PBE gives neutral antisite Li on the Si sublattice (Li_Si) in AlLiSi (P4/nmm) (relative to the pure elements, supercell of 24 atoms) (remark: doubtful: it includes the strain energy of another functional's geometry) a ΔEf of 0.7 eV.

vdW-DF-C09 gives neutral antisite Mo on the W sublattice (Mo_W) (next to 6 Se) in ordered W0.5Mo0.5Se1.25Te0.75 (P3m1) (relative to the pure elements, supercell of 36 atoms) (remark: doubtful: it includes the strain energy of another functional's geometry) a ΔEf of -0.5 eV.

PBEsol predicts that a neutral missing Li atom (V_Li) in ordered Na0.5Li0.5NbO3 (R3) (relative to the pure elements, supercell of 40 atoms) has a ΔEf of 5.0 eV.

revTPSS gives neutral O at an interstitial site (O_i) in manganese(II) selenide (P-3m1) (in the selenium-rich limit, using a cell of 36 atoms) (remark: doubtful: it includes the strain energy of another functional's geometry) a ΔEf of 0.0 eV.

PBE predicts that a neutral missing Si atom (V_Si) (site 3 of 4) in Ge7Si4Sn (P3m1) (relative to the pure elements, supercell of 48 atoms) has a ΔEf of 1.8 eV.

PBEsol gives a neutral In interstitial in Au2In3Sn (R3m) (24-atom cell, from the pure elements) a ΔEf of 1.6 eV.

PET-OMAD-S (machine-learned potential) predicts that neutral antisite S on the Se sublattice (S_Se) (site 3 of 4) in Ga2SSe2 (P1) (relative to the pure elements, supercell of 30 atoms) has a ΔEf of -0.2 eV.

SCAN predicts that a neutral missing C atom (V_C) in rock-salt niobium monocarbide (Fm-3m) (in the niobium-rich limit, using a cell of 32 atoms) (remark: doubtful: it includes the strain energy of another functional's geometry) has a ΔEf of -1.0 eV.